When the reaction O-Sb(OEt)2* + H2O → O-Sb(OH)(OEt)* + EtOH (co-reactant's ligand exchange; following O-H* + Sb(OEt)3 → O-Sb(OEt)2* + EtOH; the grafted Sb is bonded to one O of the surface) on SiO₂(101) surface (α-cristobalite) bearing 4.9 OH/nm² as single silanols (1.63 nm² supercell) is calculated with transition-state theory on r²SCAN+rVV10 (remark: this method missed its lab check on barriers; the products lie above the transition state), the log₁₀ of the first-order rate constant for reaction from the adsorbed state, in s⁻¹, at 300 °C is 5.3 and the log₁₀ of the first-order rate constant for reaction from the adsorbed state, in s⁻¹, at 400 °C is 6.4.
When one additional S atom incorporated in an amorphous TiN matrix (in one cell, at the highest saddle of the easiest endless path, with nearby atoms N 1.66, Ti 2.29, Ti 2.35, Ti 2.47, Ti 2.82 Å away, without zero-point energy) is calculated with PBEsol on rescaled r²SCAN geometries (remark: not checked against measurements; a site's energy may be too low, if the glass itself settled; a most stable site has a host atom moved to another place, and a lower one may have been missed; one hop may have a higher saddle; for H in metallic glasses such barriers are mostly above the measured ones; a learned potential made the glass), the diffusion barrier is 5.00 eV.